DFT results

Calculations on YPdPb (P-62m) (r2SCAN structure) with LAK + Boltzmann transport with a constant mean free path (remark: the same calculation in r2SCAN missed its lab check; so anisotropic that a polycrystal's value can lie far from the mean) yield an apparent carrier conc. n<sub>Hall</sub> at 295 K (from magnitude of avg. R<sub>H</sub>) of 0.668 ×10²² cm⁻³ and a μ<sub>H</sub>/λ at 295 K (mean free path λ in nm) of 3.53 cm2/V·s.
With r2SCAN on r2SCAN+rVV10 geometries, we obtain for a Cl atom (bonded to Si of the surface) of reacted Si2Cl6 (split into Cl5Si2 (on O) and Cl (on Si)) on dried amorphous SiO2, with strained, exposed Si and 1.4 free OH per nm² (coverage 0.69 per nm²) (remark: one small patch, and a learned potential made the glass; the surface is metastable, as it has a lower form; other products may be lower) a ground-state partial charge on Cl from Bader analysis of -0.76 e, a Bader atomic charge q(Cl) in the core-hole final state, hole charge counted of 0.04 e and a Bader electrons gained by the adsorbate upon core-hole creation (overestimates the charge transfer) of 0.17.
Calculations on Mn<sub>Ga</sub> in InGaZnO<sub>4</sub> (P2/m) (Ga and Zn ordered in rows, charge +1, spin 3/2, about Cs symmetry, nucleus: In with 6 O at 2.15 to 2.33 Å, 3.65 Å from the atom with the most spin) with hybrid DFT (HSE06) (remark: the isotropic part lacks core polarization) yield a smallest-magnitude principal component of the indium-115 hyperfine interaction of 6.33 MHz, an A(¹¹⁵In) principal value (second largest in magnitude) of 6.43 MHz and a largest-magnitude principal value of the ¹¹⁵In hyperfine tensor of 9.27 MHz.
With ωB97M-V/SMD//B3LYP-D4, we obtain for the aqueous cleavage of the Si-N bond of Si(NHSiH3)2(NH2)-NH2 (a cluster model of silicon nitride) by F⁻ (3 further explicit waters, etchant at 1 mol/L, associative path) (remark: this method missed its lab check) a relative electronic energy of the product complex (separated reactants set to zero) of -90.6 kJ/mol.
With r2SCAN+rVV10, we obtain for a free-standing (0001) film of 8 cation layers cut from layered hexagonal (P63/mmc) ZnO (indexed on a 3.4 × 3.4 × 4.4 Å cell, bare) (remark: the same calculation in HSE06 missed its lab check; the k-mesh can miss a band edge) a mean bulk-based ionization potential (IP) of the top and bottom surfaces of 5.70 eV.
With DFT (PBEsol), we obtain for an isolated Ti adatom on H-terminated Si(100)-(2×1) (one H per dimer atom) (including any reaction with the surface) (remark: the same calculation in r2SCAN+rVV10 missed its lab check; an atom lies within the surface; it reacts with the surface, and a lower structure may well be missing) an adsorption energy relative to the isolated gas-phase atom (positive = exothermic) of 4.09 eV.
With scalar-relativistic ωB97M-V, we obtain for the Sc–Kr pair (neutral atoms, isolated) (lowest electronic state found, head-on collision, by centre-of-mass energy) (remark: not checked against measurements) a turning-point distance for a collision energy of 1000 eV of 0.550 angstrom and a turning-point distance for a collision energy of 3000 eV of 0.3803 angstrom.
Calculations on an O atom (bonded to 4 Zn at 1.86 to 2.08 Å) in amorphous In-Zn oxide (In:Zn = 1:3) (defect-free, quenched sample 1) with DFT (r2SCAN) (remark: such values missed their lab check; a learned potential made the glass) yield a C_Q(¹⁷O) of 2.71 MHz and an EFG asymmetry parameter η of 0.84.
With ωB97X-D3(BJ), we obtain for the homogeneous gas reaction in which HfF<sub>4</sub> and AlH(CH<sub>3</sub>)<sub>2</sub> swap ligands to yield HfHF<sub>3</sub> and Al(CH<sub>3</sub>)<sub>2</sub>F a first reactant's reacting Hf–F bond length of 1.90 angstrom, a Mayer bond order of the first reactant's reacting hafnium–fluorine bond of 0.98, a Hirshfeld stockholder charge of the first reactant's hafnium atom of 1.07 e, an Al–H bond length (reacting bond, second reactant) of 1.59 angstrom, a Mayer bond order of the second reactant's reacting aluminum–hydrogen bond of 0.94 and a Hirshfeld (stockholder) charge of aluminum in the second reactant of 0.55 e.
Calculations on the gas-phase dissociative electron attachment e⁻ + ZnClBr → ZnCl + Br⁻ with ωB97M-V//ωB97X-D3(BJ) (remark: not checked against measurements) yield a thermodynamic threshold energy at 0 K of 0.57 eV.
With DFT (r2SCAN), we obtain for SrPd<sub>3</sub>O<sub>4</sub> (Pm-3n) (r2SCAN structure) (remark: it has a gap, or nearly one, in some functional, so may be no metal) a Sharvin conductance per unit area through the (001) plane of 0.0662 ×10¹⁵ S/m², a Sharvin conductance per unit area through the (110) plane of 0.0681 ×10¹⁵ S/m² and a Sharvin conductance per unit area through the (111) plane of 0.0683 ×10¹⁵ S/m².
Calculations on the v<sub>As</sub>-N<sub>As</sub> complex in zinc-blende GaAs (F-43m) (charge 0, spin 1/2, about C1 symmetry, nucleus: Ga with 4 As at 2.45 to 2.46 Å, 4.09 Å from the atom with the most spin) with hybrid DFT (HSE06) (remark: this charge is never the stable one; the isotropic part lacks core polarization) yield a Fermi contact term for ⁶⁹Ga of 87.8 MHz and a ⁶⁹Ga anisotropic hyperfine parameter b (A∥ = a + 2b) of 4.99 MHz.
Calculations on the gas-phase dissociative ionization e⁻ + PbMe2 → PbMe + CH3⁺ + 2 e⁻ with PBE0-D3(BJ)//ωB97X-D3(BJ) (remark: not checked against measurements) yield a thermodynamic threshold energy at 0 K of 11.83 eV.
With CCSD(T)//ωB97X-D3(BJ), we obtain for gas-phase negative ion formation via e⁻ + AlH<sub>2</sub>(OSiH<sub>3</sub>) → AlH(OSiH<sub>3</sub>) + H⁻ (remark: not checked against measurements) a thermodynamic threshold energy at 0 K of 2.88 eV.
Calculations on wurtzite AlN doped with 25% B on the cation sites, with the dopants aligned in continuous columns along the c axis (stress-free, Al36B12N48 cell) with DFT (r2SCAN) (remark: not checked against measurements) yield a cell length a of 2.982 angstrom and a lattice constant c of 4.765 angstrom.
With ωB97M-V/SMD//B3LYP-D4, we obtain for the H<sub>2</sub>SO<sub>4</sub>-assisted Si(OH)<sub>3</sub>-NH<sub>2</sub> + H2O reaction (aqueous Si–N cleavage, silicon nitride cluster model) (3 further explicit waters, etchant at 1 mol/L, its parts already together, associative path) (remark: this method missed its lab check; ωB97M-V's Si-N barriers are far below those from measured etch rates) a maximum Gibbs energy rise from the reactants or any on- or off-path minimum to a later transition state at 25 °C of 31.1 kJ/mol and a log10 k (Eyring, per bond, k in s⁻¹, 25 °C, 1 M preassociated etchant) of 7.3.
With optB88-vdW//rev-vdW-DF2, we obtain for the elementary step Al(CH<sub>3</sub>)<sub>2</sub>F* → Al(CH<sub>3</sub>)<sub>2</sub>* + F* at the Al/Rh-terminated (110) surface of RhAl (remark: the same calculation in rev-vdW-DF2 missed its lab check; the top lies below the separated reactants or products) an activation energy from the adsorbed reactant of 0.77 eV and an energy of the activated complex relative to the reactant in the gas phase of -0.91 eV.
With r2SCAN-D4/SMD//B3LYP-D4, we obtain for the aqueous cleavage of the Si-Ge bond of SiH2(GeH3)-GeH3 (a cluster model of SiGe) by H3PO4 (3 further explicit waters, etchant at 1 mol/L, direct path with no adduct) (remark: this method missed its lab check; ωB97M-V's barriers for Ge and SiGe are far above those from measured etch rates) a Gibbs free energy barrier at 25 °C (largest rise from the reactants or any preceding minimum) of 115.8 kJ/mol and a common logarithm of the transition-state theory (TST) rate per bond per second in 1 molar etchant at 25 °C of -7.5.
Calculations on indium incorporated substitutionally at one site in the highest atomic plane of the stepped iridium (211) surface with BEEF-vdW on rescaled rev-vdW-DF2 geometries (remark: the same calculation in rev-vdW-DF2 missed its lab check on pure metals) yield a substitutional incorporation energy (In source: gaseous InH<sub>3</sub> minus 3/2 H<sub>2</sub>, Ir sink: crystalline Ir) of -3.86 eV and an E<sub>segr</sub> from a like site at 4.6 Å depth to this site (negative if exothermic) of -2.65 eV.
Calculations on H<sub>2</sub>O on Si-terminated HfSi(210) (b < c < a setting) with optB88-vdW//rev-vdW-DF2 (remark: the same calculation in rev-vdW-DF2 missed its lab check) yield an E<sub>ad</sub> (negative = bound) of -0.98 eV.
With r2SCAN+rVV10, we obtain for the reaction [CH3O3S]* + Mo(CO)6 → [CH3O3S]Mo(CO)5* + CO at a full inhibitor layer of methanesulfonic acid (bound by MeSO3H + NH2* → CH3SO3* + NH3; 3.4 per nm²), less one molecule per cell, on amorphous Si3N4 with 4.3 NH2 and 4.3 NH per nm² (1.16 nm² cell) (remark: not checked against measurements; its edge-sharing tetrahedra may be unusually reactive; one patch of a glass that a learned potential made; the slab has a lower form) a ΔE<sub>TS</sub> (vs. separated reactants) of 0.91 eV, a surface reaction barrier starting from the adsorbed state of 1.61 eV, an energy of the adsorbed products relative to the separated reactants of 0.66 eV and a reaction energy from the separated reactants to the separated products of 0.66 eV.
Calculations on Mo(CH<sub>2</sub>CCH<sub>2</sub>)(a) → Mo(a) + CH<sub>2</sub>CCH<sub>2</sub>(a) on the (111) face of molybdenum with r2SCAN+rVV10//rev-vdW-DF2 (remark: the same calculation in rev-vdW-DF2 missed its lab check; the saddle has no imaginary mode on a rigid slab) yield an activation energy from the adsorbed reactant of 0.82 eV.
Calculations on F at a subsurface interstitial site of Si-terminated CoSi<sub>2</sub>(111) (2.0 F atoms/nm², most stable site 2.58 to 5.16 Å deep) with rev-vdW-DF2 yield a F vibrational frequency (lowest of three modes, frozen lattice) of 165 cm^-1, a F local vibrational mode (LVM) frequency, middle of three, host frozen of 359 cm^-1 and a vibrational wavenumber of F in the frozen host (highest of its three modes) of 440 cm^-1.
Calculations on lanthanum-doped Hf<sub>0.5</sub>Zr<sub>0.5</sub>O<sub>2</sub>, monoclinic P21/c polymorph, 6.25% cation-site substitution, 1.56% of O sites vacant as compensation (clamped to the polar phase's (001) plane at 0% biaxial strain, in its own lowest orientation, one quasi-random Hf15Zr15La2O63 cell) with r2SCAN+rVV10 yield an average Bader charge per La atom of 2.13 e, an average Bader charge per Hf atom of 2.72 e, an average Bader charge per Zr atom of 2.67 e and an average Bader charge per O atom of -1.35 e.
With ωB97M-V//r2SCAN+rVV10, we obtain for BCl<sub>3</sub> on amorphous Al<sub>2</sub>O<sub>3</sub> (7.2 F per nm²) (coverage 0.90 per nm², intact) (remark: not checked against measurements; partly dissociated, with a bond stretched by over 18%; one small patch, and a learned potential made the glass; the surface is metastable, as it has a lower form; at best metastable, as a reacted form is lower in r2SCAN+rVV10; a bond of the surface opens) an energy of adsorption, negative when adsorption is favorable of -1.50 eV.
With ωB97M(2) with measured sublimation enthalpies and rev-vdW-DF2's formation energy of the solid, we obtain for the reaction Ni(tmeda)Cl2(g) + 5/2 SiH3N(CH3)2(g) → NiSi2(s) + tmeda(g) + 1/2 SiCl4(g) + 5/2 CH3NCH2(g) + 5 H2(g) (tmeda: tetramethylethylenediamine) (remark: the same calculation in ωB97M-V missed its lab check) a reaction enthalpy at 298 K of 2.00 eV.
Calculations on polar Pca2₁ HfO<sub>2</sub> containing Ca on 3.12% of cation sites together with compensating O-site vacancies on 1.56% of O sites (clamped to the polar phase's (001) plane at 0% biaxial strain, in its own lowest orientation, one quasi-random Hf31CaO63 cell) with r2SCAN+rVV10 yield an effective coordination number around Ca of 5.9, a mean bond length at Ca sites of 2.292 angstrom, an effective coordination number around Hf of 6.7, a mean bond length at Hf sites of 2.128 angstrom, an effective coordination number around O of 3.4 and a mean bond length at O sites of 2.130 angstrom.
Calculations on a polar o-phase (Pca21) HfO<sub>2</sub> (011) film with 6 layers of metal ions and vacuum on both sides (polar axis c, bare) with LDA on r2SCAN+rVV10 geometries (remark: not checked against measurements) yield an energy of the parent bulk crystal relative to the bulk monoclinic (P21/c) phase of 48.6 meV per cation.
With B2GP-PLYP-D3(BJ)//ωB97X-D3(BJ), we obtain for gaseous ZrH2F (name: fluorodihydridozirconium) (remark: not checked against measurements; spin-contaminated) an EA_v of 0.49 eV.
With ωB97X-D3(BJ), we obtain for the gas-phase ligand-exchange reaction IrCl3 + Zn(C2H5)2 → Ir(C2H5)Cl2 + Zn(C2H5)Cl (remark: a species has a lower, rearranged form) an entropy change of the reaction at 298 K and 1 bar of -1.1 J/(mol K) and a change in zero-point energy on reaction of 3.2 kJ/mol.
With BEEF-vdW on rescaled rev-vdW-DF2 geometries, we obtain for Hf in place of one Ta atom 4.6 Å below the Ta(110) surface (remark: the same calculation in rev-vdW-DF2 missed its lab check on pure metals) a formation energy of substitutional Hf on the Ta site (referenced to the elemental solids) of 0.40 eV.
Calculations on gaseous Mo(allyl) (name: (allyl)molybdenum) with ωB97X-D3(BJ) yield a min. Mo-C distance (centre to ligand) of 2.064 angstrom and a longest Mo(center)–C(ligand) distance of 2.139 angstrom.